* MgNiP2O7 [C2, monoclinic]: r2SCAN+U formation energy -2.48 eV per atom
* EuCu4As2 [R-3m, rhombohedral]: r2SCAN formation energy -0.44 eV per atom
* perovskite KMgF3 [Pm-3m]: r2SCAN formation energy -3.58 eV per atom
* 12R-Ba4ZrRu3O12: r2SCAN formation energy -2.45 eV per atom
* Sr2TaO3N [Cmcm, orthorhombic]: r2SCAN formation energy -2.79 eV per atom
* clinopyroxene NaCrGe2O6: r2SCAN+U formation energy -2.09 eV per atom
* CsKHfO3 [Cmcm, orthorhombic]: r2SCAN formation energy -2.72 eV per atom
* CaPdF5 [C2/c, monoclinic]: r2SCAN formation energy -2.64 eV per atom